DFT results

1. Mg₃Sc₄O₆N₂ (I4/mmm, tetragonal): HSE06 theoretical band gap 2.60 eV
2. ScOs3Be2Al6 (P6/mmm): r²SCAN net moment 0.00 μB/atom
3. Ga15PbSnSb15 (R3m): r²SCAN+rVV10 volume 29.0 Å³/atom
4. stannous sulfate (Pnma, orthorhombic), (100) face: r²SCAN+rVV10 (remark: about 1.8 eV less on a face of like energy; the crystal distorts in a learned potential) semilocal ionisation energy 8.26 eV, semilocal electron affinity 3.83 eV
5. lithium metagermanate (C2/c, monoclinic), compare: mixture: LDA theoretical band gap in LDA 4.79 eV; vs observed: Li2GeO3 (phase not stated): optical gap 6.0 eV (approximate value, photoluminescence)
6. bismuth ruthenium oxide (Bi₅Ru₂O₁₂) (C2/m, monoclinic), (11-2) face: r²SCAN surface energy 0.45 J/m2
7. OsIr₂ intermetallic (Immm, orthorhombic), (031) face: r²SCAN work function 5.45 eV
8. Sr₂Ni₂GeP (Cmc2₁, orthorhombic), (100) face: r²SCAN surface energy 0.71 J/m2